Task: estimate the result of a mean-field microkinetic model on optB88-vdW//rev-vdW-DF2 (worse than guessing on published processes) for ABC-type thermal ALD of CoSi2 (A = CoCp(CO)2, B = SiCl4, C = H2) on CoSi2(110) with Co/Si termination (doses: 10 Pa for 2 s then 100 Pa for 10 s then 100 Pa for 10 s, with 5 s purges) (remark: this model missed its lab check; the precursor already loosens a ligand as it lands; the model has no sink for the precursor's carbon, so any that stays limits growth; no growth of CoSi2; that may be false, as this functional puts deposition too far uphill; not yet steady).
Answer: net Co growth per cycle (100 °C) 0.015 atoms/nm² and net Si growth per cycle (100 °C) 0.00 atoms/nm²

Task: estimate the result of a mean-field microkinetic model on r²SCAN+rVV10//rev-vdW-DF2 (worse than guessing on published processes) for thermal ALD of Co on Co(0001) from Co(tmeda)Cl2, then AlH3(N(CH3)3) (doses: 10 Pa for 2 s then 100 Pa for 10 s, with 5 s purges, tmeda: tetramethylethylenediamine) (remark: this model missed its lab check; the model has no sink for the precursor's carbon, so any that stays limits growth; some by-products' volatility is assumed; saturation is unsure, as dense layers rebuild the surface; the cycles deposit an excess of the co-reactant's metal, with solid C favoured; the co-reactant alone keeps depositing its own metal).
Answer: net Co growth per cycle (200 °C) 0.085 atoms/nm²